| compound | space group | system | theory | result |
|---|---|---|---|---|
| ordered W₀.₂₅Mo₀.₇₅S₂ | P6̄m2, #187 | - | PBE+D3(BJ) | calculated widest gap near the Fermi level 0.785 eV; calculated gap between filled and empty levels 0.785 eV |
| BiIn₂ | P6̄m2, #187 | (112̄0) slab, 10.9 Å film | DFT (PBE) | density of states within about 0.2 eV of the Fermi level 0.475 states/eV per atom |